Crystal & System & Method & ΔH$_{sol}$(Cu on In site) [eV] & Solution energy of Cu on the In site at saturation [eV] & Volume change per Cu atom substituting for In [Å³] & Cu–vacancy binding energy for Cu on the In site [eV] \\
\hline
AuCu3-type In$_{3}$Sc & dilute Cu impurity & DFT-r2SCAN & 0.08 & 0.22 & -16.3 & -0.01 \\